Formula  Space group  System  Functional  Remark  Result
TiMo₆CrN₈  P1̄, No. 2  neutral C at an interstitial site (Cᵢ), 32-atom supercell  DFT-PBEsol  doubtful: it relaxed to a cell whose proportions differ from the given one's by over 8%  density of states within about 0.4 eV of the Fermi level 0.370 states/eV per atom
LaScPd₂  P4/mmm, No. 123  -  DFT-HSE06  -  density of states within about 0.4 eV of the Fermi level 0.675 states/eV per atom
HfFeCoGa  F4̄3m, No. 216  -  PBEsol+SOC  -  density of states within about 0.4 eV of the Fermi level 0.505 states/eV per atom
FeCo₅Ni₁₂  Cmmm, No. 65  -  DFT-r2SCAN  -  density of states within about 0.4 eV of the Fermi level 0.873 states/eV per atom; spin polarisation near the Fermi level -69.70 %; largest spin moment on one atom 3.069 μB
Ti₂Si₃Ge  C2, No. 5  -  vdW-DF2  -  density of states within about 0.4 eV of the Fermi level 0.374 states/eV per atom
Ti5Sn3  P63/mcm  Al substituting for Sn, 1 in 12  DFT (LDA)  -  density of states within about 0.4 eV of the Fermi level 0.951 states/eV per atom
ScHfZrZn₃  I4/mmm, No. 139  -  DFT-HSE06  -  density of states within about 0.4 eV of the Fermi level 0.483 states/eV per atom; energy of mixing from ScZr2Zn3 and ScHf2Zn3 in the P4/mmm structure -0.417 meV/atom
YAu₂Si₂  I4/mmm, No. 139  substitutional Sn impurity at the Si site (SnSi), 1 of 10 replaced  DFT-PBEsol  -  density of states within about 0.4 eV of the Fermi level 0.245 states/eV per atom
α-SnO  P4/nmm  Pt substituting for Sn, 1 in 16  DFT-r2SCAN  -  density of states within about 0.4 eV of the Fermi level 0.024 states/eV per atom
NbAu₂  P6/mmm, No. 191  substitutional Ti impurity at the Au site (TiAu), 1 of 18 replaced  vdW-DF-C09  -  density of states within about 0.4 eV of the Fermi level 0.609 states/eV per atom; largest spin moment on one atom 0.000 μB
SnGeTe₃  P3̄1m, No. 162  -  rev-vdW-DF2  -  density of states within about 0.4 eV of the Fermi level 0.364 states/eV per atom
CaAg₂In₂  Fmmm, No. 69  substitutional Zr impurity at the Ca site (ZrCa), 1 of 6 replaced  DFT-PBEsol  -  density of states within about 0.4 eV of the Fermi level 0.439 states/eV per atom